DFT results

Within DD-PBE0, AgCdAlTe3 (space group Cm) is found to have a calculated minimum direct band gap of 1.039 eV.
Hf₄ZrS₁₀ (space group C2/m) was studied in GLLB-SC, where its calculated minimum direct band gap equals 2.048 eV.
Cd₂SeTe (space group P3m1) (+4.5% shear, axes [0001] and [112̄0]) was studied in PBEsol (remark: doubtful: the gap is so narrow that the bands may be crossed or inverted), where its calculated minimum direct band gap equals 0.145 eV.
Within PBEsol, LiCdInSe₃ (space group Cm) (+1% isotropic strain within the (010) plane) is found to have a calculated minimum direct band gap of 1.002 eV.